Computed values

* Si-doped zinc-blende Al<sub>0.75</sub>Sc<sub>0.25</sub>N (12.5% of cation sites) with 4.17% compensating cation vacancies, zero pressure, one Al<sub>28</sub>Sc<sub>12</sub>Si<sub>6</sub>N<sub>48</sub> SQS: LDA (remark: not checked against measurements) energy referenced to the wurtzite polymorph 85.1 meV per formula unit
* gas-phase dissociative electron attachment e⁻ + SnCl3(SMe) → SnCl3⁻ + SMe: ωB97M-V//ωB97X-D3(BJ) (remark: not checked against measurements) thermochemical threshold at 0 K -1.35 eV
* a-SiO<sub>2</sub> slab with 4.1 surface OH per nm², reaction O-H* + HfCp2Me2 → O-Hf(C5H5)2Me* + CH4 (HfCp2Me2 = bis(cyclopentadienyl)dimethylhafnium) at a full inhibitor layer of (dimethylamino)trimethylsilane (bound by SiMe3(NMe2) + H* → SiC3H9* + C2H7N; 2.8 per nm²), in-plane cell area 1.45 nm², pressure of the gas 10 Pa: transition-state theory on optB88-vdW//r2SCAN+rVV10 (remark: not checked against measurements; an upper limit; from a constrained structure, not a true saddle; one patch of a glass that a learned potential made; the final products' energy is unknown; the slab has a lower form; the true top may be higher; with estimated vibrations) log10 of the net rate per site in s⁻¹ at 150 °C, ignoring competing reactions -23.1, log10 of the net rate per site in s⁻¹ at 250 °C, ignoring competing reactions -19.1, log10 of the net rate per site in s⁻¹ at 350 °C, ignoring competing reactions -16.3
* gas-phase reaction SiCl3(CH2CH2CH3) + SiH3OSiOSiH3 → SiCl(OSiH3)2(SiCl2(CH2CH2CH3)), second reactant: a molecular model of a twofold Si, which is a silylene; surface modeled: silica: transition-state theory with Eckart tunneling on PBE0-D3(BJ)//ωB97X-D3(BJ) (remark: not checked against measurements) base-10 logarithm of the limiting high-pressure rate constant k<sub>∞</sub> in cm³ molecule⁻¹ s⁻¹ at 100 °C -20.9, base-10 logarithm of the limiting high-pressure rate constant k<sub>∞</sub> in cm³ molecule⁻¹ s⁻¹ at 200 °C -19.8, base-10 logarithm of the limiting high-pressure rate constant k<sub>∞</sub> in cm³ molecule⁻¹ s⁻¹ at 300 °C -19.1, base-10 logarithm of the limiting high-pressure rate constant k<sub>∞</sub> in cm³ molecule⁻¹ s⁻¹ at 400 °C -18.6
* NbP (I41md): r²SCAN (remark: not checked against measurements) bulk ballistic G/A along [1-10] (T = 300 K) 0.0661 ×10¹⁵ S/m²
* tetragonal WSi<sub>2</sub> (No. 139), C11b structure, equibiaxial tension in the (100) plane, out-of-plane stress relaxed: r²SCAN min. phonon freq. (6% biaxial strain, small-supercell q-points, excl. Γ acoustic modes, imaginary if < 0) 1.82 THz, min. phonon freq. (8% biaxial strain, small-supercell q-points, excl. Γ acoustic modes, imaginary if < 0) 0.47 THz
* a-Al<sub>2</sub>O<sub>3</sub> slab with 7.2 surface OH per nm², reaction O-[C3H9Si]* + MoO2Cl2 → O-MoO2Cl* + [C3H9Si]Cl at a full inhibitor layer of chlorotrimethylsilane (bound by SiMe3Cl + H* → SiC3H9* + HCl; 2.7 per nm²), less one molecule per cell,, in-plane cell area 1.11 nm², pressure of the gas 10 Pa: transition-state theory on r2SCAN+rVV10 (remark: not checked against measurements; one patch of a glass that a learned potential made; the slab has a lower form; with estimated vibrations) log10 of the net rate per site in s⁻¹ at 250 °C, ignoring competing reactions -4.3, log10 of the net rate per site in s⁻¹ at 400 °C, ignoring competing reactions -3.8, log10 of the net rate per site in s⁻¹ at 550 °C, ignoring competing reactions -3.4
* Mo(CO)₆ on the bare nickel (111) surface, intact molecule, surface coverage 1.20 nm^-2: rev-vdW-DF2 (remark: at best metastable, as a reacted form is lower in r2SCAN+rVV10) shortest C_ads–Ni_surf bond distance 1.82 Å
* bare Ru(0001), reaction C2H5O* + H2O → EtOH + OH* at a full inhibitor layer of ethanol (bound by EtOH → C2H5O* + ½ H2; 5.7 per nm²), 1.57 nm² cell: optB88-vdW//r2SCAN+rVV10 (remark: r2SCAN+rVV10 missed its lab check on layers' densities and losses) adsorbed-product state energy with respect to the isolated reactants -0.34 eV, reaction energy from the separated reactants to the separated products 0.40 eV, energy of desorption of the volatile product 0.73 eV
* gas-phase dissociative ionization e⁻ + ZnMe(OEt) → Zn(OEt) + CH3⁺ + 2 e⁻: B2GP-PLYP-D3(BJ)//ωB97X-D3(BJ) (remark: not checked against measurements) thermochemical threshold at 0 K 12.92 eV
* unsupported (100) nanosheet comprising 6 cationic layers of m-Hf<sub>0.5</sub>Zr<sub>0.5</sub>O<sub>2</sub> (P21/c), 27 Å² in-plane cell with alternate Hf and Zr layers, 2 O removed and 2 NH substituted at each of the two surfaces: r2SCAN+rVV10 (remark: not checked against measurements) surface stress σ<sub>s</sub> parallel to the 5.21 Å side of the cell (+ tensile, − compressive) -0.72 N/m, in-plane surface stress normal to the 5.21 Å lattice vector (positive = tensile) -1.49 N/m, shear surface stress along the 5.21 Å cell edge (absolute value) 0.00 N/m
* fluorinated anatase TiO2(001), with 4.7 terminal F per nm², etch step HF(g) → F (on 1 Ti) + H (on 1 O) (HF splitting its H-F bond, starting over Ti and O), 1.28 nm^2 surface supercell: transition-state theory on HSE06-D3(BJ)//r2SCAN+rVV10 (remark: not checked against measurements) common logarithm of the reaction frequency per free site in s⁻¹ at 250 °C, gas supplied at 1 Torr 4.3, common logarithm of the reaction frequency per free site in s⁻¹ at 600 °C, gas supplied at 1 Torr 3.9, log10 of the rate constant (s⁻¹) from the adsorbed state at 25 °C 10.8, log10 of the rate constant (s⁻¹) from the adsorbed state at 250 °C 11.5
* reaction RuCl₂(CO)(g) + e⁻ → RuCl₂(g) + CO⁺(g) + 2e⁻: CCSD(T)//ωB97X-D3(BJ) (remark: not checked against measurements) thermochemical threshold at 0 K 15.19 eV
* 4H-SiC, As<sub>Si</sub>-F<sub>C</sub> pair, ground-state configuration in each charge state: HSE (remark: not checked against measurements) P<sub>min</sub> (q = +2, E<sub>F</sub> at VBM), lowest principal value of the elastic dipole tensor P<sub>ij</sub> (P > 0 for expansion) 1.0 eV, middle of the three eigenvalues of the elastic dipole P, charge state q = +2, Fermi level pinned at the VBM, P > 0 for expansion 8.5 eV, highest elastic dipole principal value for the defect with charge +2, Fermi level at the top of the valence band (expansion positive) 22.2 eV
* Ni(tmeda)Cl2 adsorbed on Al/Ni-terminated NiAl(110), tmeda: tetramethylethylenediamine: r2SCAN+rVV10//rev-vdW-DF2 (remark: the same calculation in rev-vdW-DF2 missed its lab check on binding energies; may be bound too weakly, as this method favours another spin) free energy of adsorption with harmonic vibrational contributions at 200 °C and 10 Pa -0.17 eV, free energy of adsorption with harmonic vibrational contributions at 300 °C and 10 Pa 0.09 eV, free energy of adsorption with harmonic vibrational contributions at 400 °C and 10 Pa 0.34 eV
* polar orthorhombic (Pca21) ZrO2, clamped to the polar phase's (001) plane at +1% biaxial strain, in its own lowest orientation: LDA (remark: not checked against measurements) smallest pseudocubic lattice constant 4.983 Å, intermediate edge length of the pseudocubic cell 5.066 Å, longest pseudocubic axis 5.266 Å
* formation of P(O)(OH)<sub>2</sub>(OGa(OH)<sub>2</sub>(H<sub>2</sub>O)) and AsH<sub>3</sub> from H<sub>3</sub>PO<sub>4</sub> and Ga(OH)<sub>2</sub>(AsH<sub>2</sub>)(H<sub>2</sub>O) in water, undissociated solutes at 1 mol L⁻¹ in pure water, no explicit solvent molecules: ωB97M-V/C-PCM//B3LYP-D4 (remark: checked against only a few measurements) Gibbs free energy of reaction at 25 °C -44.6 kJ mol⁻¹
* reaction Ir(EtCp)(cod)* → Ir(EtCp)* + cod* on Ir(111), cod: 1,5-cyclooctadiene: rev-vdW-DF2 (remark: this method missed its lab check; DFT didn't follow the whole path) energy barrier for the surface reaction from the adsorbed initial state 1.66 eV, transition-state energy relative to the gas-phase reactant 0.32 eV
* cleavage of the Si–Si bond in the Si cluster model SiH<sub>2</sub>(OH)-SiH<sub>2</sub>SiH<sub>3</sub> by aqueous HF<sub>2</sub>⁻, 3 added explicit waters, c(etchant) = 1 mol/L, along the associative path: DLPNO-CCSD(T)/CBS//B3LYP-D4 plus ωB97M-V/SMD solvation (remark: this method missed its lab check) Gibbs free energy of the product complex relative to the separated reactants at 25 °C -100.4 kJ mol⁻¹
* Pt(111) with 5.6 Cl per nm² on its terrace, etch step *PtCl3 + *Cl → PtCl4(g) (the Pt is an adatom, and takes Cl from the terrace), 1.07 nm² cell: RPBE//r2SCAN+rVV10 (remark: not checked against measurements; a higher saddle may lie on the way; its electronic state is in doubt) barrier height 0.66 eV, backward barrier from the adsorbed product state 0.24 eV
* AlN, Sc<sub>Al</sub>-H<sub>i</sub> pair, charge -1, Cs symmetry, local vibrational mode: the highest of 3, mainly a stretch of Sc-H: PBEsol at r2SCAN's lattice wave number within the harmonic approximation 1704 cm-1
* polar orthorhombic ZrO<sub>2</sub> (space group 29) with cation-site Sc at 6.25% and compensating O vacancies on 1.56% of the O sublattice, (001) thin film under +1% epitaxial strain, equal biaxial, one Zr<sub>30</sub>Sc<sub>2</sub>O<sub>63</sub> SQS supercell, single-domain, Cartesian 1 along the longest lattice vector of the polar cell, 3 along +P with fluorite as the zero of polarization: r²SCAN (remark: not checked against measurements) elastic tensor component C<sub>44</sub> 77 GPa, elastic tensor component C<sub>55</sub> 67 GPa, elastic tensor component C<sub>66</sub> 99 GPa
* amorphous In-Ga-O with In:Ga = 2:1, In atom (with a share of the trapped electrons; neighbours O at 2.16, 2.16, 2.22 and 2.24 Å; nearest metal Ga at 2.92 Å; 2.13 Å from the defect) at an O vacancy (charge 0; the missing O was bonded to 1 In and 2 Ga; nearest metals Ga at 2.0 Å, In at 2.1 Å, Ga at 2.3 Å, In at 2.4 Å and In at 3.2 Å): r²SCAN (remark: such values missed their lab check, which had only other elements; a learned potential made the glass) quadrupole coupling constant C_Q of ¹¹⁵In -64 MHz, quadrupolar asymmetry parameter η<sub>Q</sub> 0.87
* a-HfO<sub>2</sub> slab with 6.7 surface OH per nm², reaction O-H* + Hf(MeCp)2Me(OMe) → O-Hf(MeCp)2Me* + MeOH (Hf(MeCp)2Me(OMe) = methoxo(methyl)bis(methylcyclopentadienyl)hafnium) at a full inhibitor layer of aniline (bound by aniline + OH* → C6H6N* + H2O; 4.2 per nm²), less one molecule per cell,, in-plane cell area 1.19 nm², pressure of the gas 10 Pa: transition-state theory on ωB97M-V//r2SCAN+rVV10 (remark: not checked against measurements; a surface atom is drawn up, over an unknown barrier; an unconfirmed saddle; one patch of a glass that a learned potential made; with estimated vibrations) Arrhenius activation energy for reaction from the adsorbed state (250 °C) 2.12 eV, log k (base 10, k in s⁻¹) for the surface reaction from the adsorbed state at 250 °C -9.6, lg(k<sub>rev</sub>/s⁻¹), T = 250 °C 6.1, log10 of the reaction probability per impingement at T = 250 °C -18.7